bare (001) surface of monoclinic HfO2, O atom (bonded to H and C, and to 2 Hf of the surface; donating an H bond to O) of intact adsorbed EtOH, adsorbed at a surface density of 0.95 × 10¹⁴ per cm² | HSE06 ΔSCF on r2SCAN+rVV10 geometries (remark: not checked against measurements; the surface is metastable, as it has a lower form; at best metastable, as a reacted form is lower) | core-level O 1s binding-energy shift (relative to O bonded to H and C in gaseous EtOH): 0.62 eV
Sc3MgRu2 [P4/mmm], (110) top surface, current in that plane and perpendicular to [1-10], single crystal with fully diffuse surfaces | r2SCAN + a Boltzmann size-effect model (remark: not checked against measurements; its bulk resistivity comes from a calculation that missed its lab check) | thin-film resistivity at 295 K (5 nm thick): 16.0 μΩ cm | thin-film resistivity at 295 K (10 nm thick): 13.2 μΩ cm | thin-film resistivity at 295 K (20 nm thick): 11.7 μΩ cm
additional copper atom in the amorphous HfSiO4 matrix, midgap Fermi level | HSE06 on r2SCAN geometries (remark: not checked against measurements; a learned potential made the glass) | most stable charge state: 1 e
In-Ga-Zn oxide (amorphous, 1:3:2 metal atomic ratio), Ga atom (bonded to 5 O at 1.85 to 2.10 Å), defect-free quenched configuration #4 | LAK on r2SCAN geometries (remark: such values missed their lab check; a learned potential made the glass) | quadrupole coupling C_Q of ⁷¹Ga: -17.1 MHz
gas-phase dissociative ionization e⁻ + Al(NMe2) → Al⁺ + NMe2 + 2 e⁻ | ωB97M-V//ωB97X-D3(BJ) (remark: not checked against measurements) | thermochemical threshold energy at 0 K: 9.46 eV
rhombohedral LaAlO3 [R-3c], vacancy of O next to a vacancy of O, in its lowest form at each charge | DD-r2SCAN (remark: not checked against measurements) | transition level above valence band (+1/0): 4.51 eV
bare (100) face of TiN, reaction MoCl5 → MoCl4* + Cl* at a full inhibitor layer of acetic acid (bound by AcOH → C2H3O2* + ½ H2; 5.6 per nm²), A = 1.78 nm² per cell | optB88-vdW//r2SCAN+rVV10 (remark: not checked against measurements; from a constrained structure, not a true saddle; the adsorbed precursor is ionized, so this holds only at about one per cell) | activation barrier (from the adsorbed state): 2.36 eV
dicobalt hexacarbonyl tert-butylacetylene adsorbed on 4H-SiC(0001), with one H on each top Si atom, molecular adsorption, coverage 0.64 nm⁻² | r2SCAN+rVV10 | deformation energy of the surface: 0.01 eV | deformation energy of the adsorbate: 0.00 eV | interaction energy of the deformed adsorbate and surface: -0.60 eV | nonlocal dispersion term of the adsorption energy: -0.54 eV
In-Ga-Zn oxide (amorphous, 2:3:1 metal atomic ratio), Zn atom (bonded to 5 O at 1.97 to 2.28 Å), defect-free quenched configuration #1 | r2SCAN meta-GGA (remark: such values missed their lab check; a learned potential made the glass; the sign means little, as η is near 1) | quadrupole coupling C_Q of ⁶⁷Zn: -16.8 MHz | field-gradient asymmetry η: 0.92
hafnon (hafnium(IV) silicate), complex of a Hf vacancy and a H interstitial defect, charge 0, spin 1/2, about C1 symmetry, nucleus: Hf with 8 O at 1.99 to 2.40 Å, 2.4 Å from the atom with the most spin | r2SCAN on HSE06 geometries (remark: this charge is never the stable one) | net spin on the atom (in its Voronoi cell): -0.008 electrons
an adlayer of OH on Ir(111), 1.03 nm² cell | rev-vdW-DF2 (remark: lies above a mixture of thinner and denser layers in rev-vdW-DF2) | mean formation energy per adsorbate (5.8 per nm², against H2O(g) and H2(g)): -0.04 eV | mean formation energy per adsorbate (7.8 per nm², against H2O(g) and H2(g)): -0.01 eV | mean formation energy per adsorbate (11.6 per nm², against H2O(g) and H2(g)): -0.04 eV | mean formation energy per adsorbate (13.6 per nm², against H2O(g) and H2(g)): -0.05 eV
bare Mo(110), MoO2Cl2 adsorbed on a full inhibitor layer of benzotriazole (bound by benzotriazole → C6H5N3*; 2.0 per nm²), less one molecule per cell,, 1.54 nm² cell, gas at 10 Pa | transition-state theory on r2SCAN+rVV10 (remark: not checked against measurements; with estimated vibrations) | log10 of the equilibrium fractional coverage by the intact molecule, ignoring reactions (400 °C): 0.0
beta-Ga2O3 [C2/m], As on O's site, on the O site with 3 Ga neighbours at a mean 1.91 Å, net spin 1 μB at charge 0 and 0 μB at charge -1 | HSE06 hybrid DFT (remark: one charge is never the lowest (negative U); such barriers missed their lab check, and real ones can be far lower) | classical capture barrier from the configuration-coordinate curves (electron capture at charge 0): 0.01 eV | Marcus capture barrier (electron capture at charge 0): 0.01 eV
a-Al2O3 with an OH site density of 7.2 sites/nm², reaction O-H* + MoO2Cl2 → O-MoO2Cl* + HCl at a full inhibitor layer of butylphosphonic acid (bound by BuPO3H2 + OH* → PC4H10O3* + H2O; 5.4 per nm²), in-plane cell area 1.11 nm², pressure of the gas 10 Pa | transition-state theory on HSE06-D3(BJ)//r2SCAN+rVV10 (remark: not checked against measurements; from a constrained structure, not a true saddle; one patch of a glass that a learned potential made; the reference layer relaxed to a lower form; the slab has a lower form; with estimated vibrations) | log10 of the rate constant of the reaction from the adsorbed state in s⁻¹ (400 °C): -30.0
gaseous Se(OH)⁺, triplet, cation of: hydroxoselenium | ωB97X-D3(BJ) | Hirshfeld charge on the Se atom: 0.82 e | Hirshfeld charge on the hydroxo ligand: 0.18 e | Hirshfeld spin population on the Se atom: 1.67 | Hirshfeld spin population on the hydroxo ligand: 0.33
gaseous RuOCl4, name: tetrachlorooxoruthenium | PBE0-D3(BJ)//ωB97X-D3(BJ) (remark: not checked against measurements) | vertical ionization energy: 10.41 eV | adiabatic ionization energy (the cation is rearranged): 10.13 eV | vertical electron affinity: 3.84 eV | adiabatic electron affinity: 4.48 eV | anion vertical detachment energy: 4.86 eV